| Formula | Symmetry | Case | Functional | Remark | Result |
|---|---|---|---|---|---|
| (111) CaF$_2$ | - | reaction Ca* + 2 F* + 2 PMe3(g) → Ca vacancy + CaF2(PMe3)2(g) at a top Ca atom (originally bonded to 7 F), 1.52 nm² cell | ωB97M-V//r2SCAN+rVV10 | not checked against measurements | ΔE$_{rxn}$ per atom removed (overall reaction) 5.07 eV |
| a Ge dangling bond (backed by three Ge) near the interface of GeO2 on Ge(001) | - | 0.9 Å into the Ge from interface 1, total charge 0, reaction: Ge-H + NH3 → Ge-NH2 + H2 | r2SCAN + transition-state theory with a kT/h prefactor | one path at one site in one model; a route with other bond changes is lower; an end point may not be fully relaxed; not checked against measurements | lg(k$_f$/s⁻¹), ZPE-corrected, at 125 °C -7.8; lg(k$_f$/s⁻¹), ZPE-corrected, at 400 °C 0.9; log10 k_−1 (k_−1 in s⁻¹, reverse step, ZPE-corrected) at 125 °C -7.1; log10 k_−1 (k_−1 in s⁻¹, reverse step, ZPE-corrected) at 400 °C 1.3 |
| Mo | Im$\bar{3}$m | Mg randomly substituted for Mo, 6.0 per 100 lattice sites | PBEsol | - | r.m.s. atomic displacement √⟨u²⟩ relative to the lattice sites 0.04 Å; largest principal lattice strain in any cell vs. the perfect crystal at the same volume (±2 points) 0.1 % |
| amorphous InGaZnO4 | - | metal with a share of the trapped electrons at an O vacancy holding one H (charge -1; with two electrons trapped on metals) | LAK ΔSCF on r2SCAN geometries | not checked against measurements; a learned potential made the glass; without the cell's charged background, about 0.2 eV higher per unit of positive charge; some sites may ionize in a larger cell; some sites aren't minima in HSE06; some sites include a lasting rearrangement of the glass; most sites are probably less stable than at charge +1 | average Ga 2p chemical shift at 36 gallium sites from the mean gallium binding energy in the defect-free film -0.61 eV; minimum Ga 2p core-level shift (CLS) across 36 Ga sites, referenced to the mean Ga binding energy in the defect-free film -1.21 eV; Ga 2p chemical shift with respect to the average Ga 2p binding energy in the defect-free film, highest of 36 sites where that atom is gallium -0.04 eV |